Simulation summary

compound & symmetry & system & functional & result \\
\hline
Mg2CoRh5B2 & #127 & (110)-oriented surface, top layer half a plane of Co, then MgRh2 & r²SCAN & E_surf 2.09 J m⁻² \\
BaHg & #221 & (111)-oriented surface, top layer half a plane of Hg, then Ba & r²SCAN & mean in-plane tensile surface stress 0.6 N/m \\
Bi2Si2O7 & #12 & (010)-oriented surface, top layer Bi, then 2 O, from the bulk band edges & r²SCAN & IP 5.56 eV \\
Ni2RhTe6 & #162 & (10-12)-oriented surface, top layer half a plane of Te, then Ni, 2 Te and Rh & r2SCAN+rVV10 & E_surf 0.62 J m⁻² \\
4H-carborundum & #186 & Cl_{C}-Ti_{Si} complex & r²SCAN & lowest calculated energy vs. the NN pair (charge +3, separation 3.15 Å) 0.97 eV; lowest calculated energy vs. the NN pair (charge +3, separation 3.61 Å) 1.14 eV; lowest calculated energy vs. the NN pair (charge +3, separation 4.4 Å) 1.21 eV \\
cubic indium monophosphide & #216 & N_{P}-Sn_{In} complex & r²SCAN & lowest calculated energy vs. the NN pair (charge +1, separation 4.9 Å) -0.16 eV \\
barium beryllium fluoride & #62 & (100)-oriented surface, top layer Ba, then F & r²SCAN & E_surf 0.66 J m⁻² \\
beta-gallium sesquioxide & #12 & Be_{Ga}-Fe_{Ga} complex & HSE & total magnetisation (charge state +1) 3 μB; total magnetisation (charge state 0) 4 μB; total magnetisation (charge state -1) 5 μB; total magnetisation (charge state -2) 4 μB \\